Task: estimate the r2SCAN+rVV10 result for the band of the antisymmetric N-C stretch of CH3 bonded to N (the highest in wavenumber of 3 such; one mode per cell) at the reacting site after the step Ti(NMe2)4 → Ti(NMe2)3* + NMe2* on bare Ir(111) (1.0 nm² cell) (remark: not checked against measurements; the product may have lower forms).
Answer: infrared intensity (per cell, field normal to the surface) 1.9 km/mol

Q: What does HSE06 ΔSCF on r2SCAN geometries give for the O-H pair (O_P–H_i) in zincblende gallium phosphide (charge +2, atom: O with 1 H at 0.98 Å and 2 Ga at 2.06 Å, part of the defect) (remark: such values missed their lab check; one k-point can split like atoms by about 0.3 eV)?
A: The core-level O 1s binding-energy shift (relative to O on P's site at charge +1) is 1.72 eV.

Task: estimate the HSE06 result for a Pd atom occupying a Si lattice site (PdSi) in zincblende Si0.5Ge0.5 (an ordered alloy, charge +1, spin 1/2, about C3v symmetry, nucleus: Ge with 4 Si at 2.40 Å, 3.86 Å from the atom with the most spin, mean of 3 alike) (remark: sensitive to the k-mesh; the isotropic part lacks core polarization).
Answer: principal ⁷³Ge hyperfine value (smallest in size) -6.23 MHz, principal ⁷³Ge hyperfine value (middle in size) -6.46 MHz and principal ⁷³Ge hyperfine value (largest in size) -12.2 MHz

Task: estimate the r2SCAN molecular dynamics result for the recoil ejection of MoO from the surface of monolayer of MoS2, then modified (S replaced by 2 O: 2.9 per nm²) (kick along the outward normal to the group MoO as a whole, which has 1 Mo-S and 3 Mo-O bonds to the surface and whose Mo lies 1.53 Å below the highest atom, 1.40 nm² cell at 0 K, one trajectory after a recoil of 9.188 eV, the departing fragment being the kicked atoms with any ligands that hung on them, less any that have broken away).
Answer: rise of the departing fragment (at 14.53 fs) 0.56 Å, rise of the departing fragment (at 29.45 fs) 1.06 Å, rise of the departing fragment (at 46.9 fs) 1.55 Å, rise of the departing fragment (at 67.9 fs) 2.05 Å, rise of the departing fragment (at 91.9 fs) 2.55 Å and rise of the departing fragment (at 118.9 fs) 3.05 Å

Q: What does rev-vdW-DF2 give for single Pt adatom on a freestanding 1T-ZrSe2 monolayer?
A: The most stable charge with Fermi level in mid gap is 0.00 e.

Task: estimate the optB88-vdW//rev-vdW-DF2 result for Zr(C2H5)Br3* → ZrBr3* + C2H5* on aluminum-terminated D0₂₃-phase ZrAl3(110) (remark: the same calculation in rev-vdW-DF2 missed its lab check).
Answer: activation barrier from the adsorbed reactant 0.56 eV

Task: estimate the HSE06 result for Ga on Zn's site next to a vacancy of Zn in InGaZnO4 (P2/m) (with its cations ordered, net spin 1 μB at charge 0 and 0 μB at charge -1) (remark: one charge is never the lowest (negative U); such values missed their lab check).
Answer: emission width at 0 K (electron capture at charge 0) 0.51 eV

Task: estimate the HSE06-D3(BJ)//r2SCAN+rVV10 with a CCSD(T) cluster correction result for the etch step (*N)2(*NH)Si(SH) + HCl(g) → (*N)2(*NH)SiCl + H2S(g) (HCl replacing SH) on (0001) surface of β-Si3N4 terminated by NH2 (6.0 nm⁻²) and NH (6.0 nm⁻²) (1.50 nm² slab model) (remark: not checked against measurements; a proton is already shared or passed in the adsorbed state).
Answer: adsorption energy before reaction (negative if bound) -0.81 eV